{"formula": "Ti3CuAu2", "sg": "P4/nmm, No. 129", "xc": "r²SCAN", "crystallographic density Dx [g/cm^3]": 10.44, "E_compound − E_competing phases [meV/atom]": 10, "atomization energy per atom [eV/atom]": 4.50, "density of states at the Fermi level [per eV per atom]": 0.50}